DFT results

CsI<sub>6</sub>RbSn [F-43m, cubic] by PET-OMAD-S (machine-learned potential) (remark: doubtful: the cell and its end members may not have kept one structure) -> energy of mixing from Cs2SnI6 and Rb2SnI6 in the Fm-3m structure 0.290 meV/atom